{"compound": "TiSiC2", "space_group": "P3m1", "system": "-1% biaxial strain in the (0001) plane", "method": "PBE0", "calculated band gap [eV]": 2.33}